First-principles data

Q: What does r2SCAN give for Li3AuCl4 [R3m]?
A: The formation energy is -1.53 eV/atom.

Task: estimate the optB86b-vdW result for ReMo2S5Te [Cm] (remark: doubtful: it includes the strain energy of another functional's geometry).
Answer: formation energy -0.72 eV/atom

Task: estimate the HSE06+BSE result for SrPbHf2O6 [Imm2] (under uniaxial strain of +2% in the [001] direction).
Answer: refractive index at 589 nm with excitons 2.394

Task: estimate the AM05+U result for Cs2NiF5 [P4/mmm].
Answer: largest spin moment on one atom 2.295 μB

Q: What does PET-MAD-S 1.6 (machine-learned potential) give for AgAl3Sb2Te2 [P-4m2]?
A: The formation energy is -0.34 eV/atom.

Task: estimate the r2SCAN result for Cd2Zn3S3Se2 [R3m].
Answer: formation energy -0.82 eV/atom

Q: What does r2SCAN give for Ru3Zn [P-6m2] ((10-10) in-plane biaxial strain of +2%)?
A: The volume is 14.0 Å³/atom.

Q: What does rSCAN give for B4N2PAs [P3m1] (at 3 GPa)?
A: The density of states within about 0.2 eV of the Fermi level is 0.053 states/eV per atom.